Simulation summary

Task: estimate the r2SCAN+rVV10 result for a loss peak (mostly the symmetric C-H stretch of CH3 bonded to C) in the infrared difference spectrum (after less before, reacting groups only, field normal to the surface, 20 cm-1 line width) of the step O-SiH2(NHtBu)* + H2O → O-SiH2(OH)* + tBuNH2 (earlier: SiH2(NHtBu)2 binds at O-H and loses NHtBu as tBuNH2) on amorphous InGaZnO4 surface carrying 6.9 × 10¹⁴ OH/cm² (A_cell = 1.2 nm²) (remark: not checked against measurements; one small patch, and a learned potential made the glass; the product may have lower forms).
Answer: infrared intensity lost (per cell, as that of one line of the same height) 8.6 km/mol